Computed values

HSE06@PBE predicts that an atomically thin sheet of alpha-platinum dioxide (P$\bar{3}$m1) (5-layer slab) has a calculated smallest valence-to-conduction band gap at the same k-point of 3.443 eV.

MACE-MPA-0 (machine-learned potential) predicts that a neutral Sb-on-Se antisite (next to 3 Sb) in a sheet of BiSbSe3 (under +1.5% of biaxial strain in its plane, 35-atom cell, from the pure elements) has a defect formation energy of 0.87 eV.

GGA-PBEsol predicts that a neutral As-on-In antisite (site 3 of 4) in In4AlAs5 (Cm) (30-atom cell) has a calculated occupied-unoccupied gap of 0.000 eV.

PBE+D3(BJ) predicts that an atomically thin sheet of monoclinic VF$_4$ (vanadium tetrafluoride) (P2$_1$/c) (2-layer slab) has a net magnetic moment μ of 0.20 Bohr magnetons per atom.

GGA-PBE predicts that a neutral O interstitial ($\mathrm{O_{i}}$) in Al (aluminum) (supercell size: 27 atoms) has a displacement d$_{max}$ of the most displaced host atom of 0.140 Å.

GGA-PBE gives the (11$\bar{2}$0) facet of rhombohedral NaYS$_2$ (sodium yttrium sulfide) (R$\bar{3}$m) (slab thickness = 5.9 Å) a conduction band minimum below the vacuum level of 2.86 eV.

DFT-LDA gives the (11$\bar{2}$0) facet of rhombohedral PdPtTe$_2$ (palladium platinum telluride) (R3m) (slab thickness = 8.0 Å) (remark: doubtful: it includes the strain energy of another functional's geometry) a specific surface energy of 0.99 J m-2.

GGA-PBE gives a Hf-on-Ti substitution ($\mathrm{Hf_{Ti}}$) (site 1 of 2) in tetragonal Ti-Ta-Nb-Ru compound Ti$_2$TaNbRu$_4$ (P4/mmm) (25% Hf substitution) (remark: doubtful) a DOS near E$_F$ (about ±0.4 eV) of 0.854 states/eV per atom.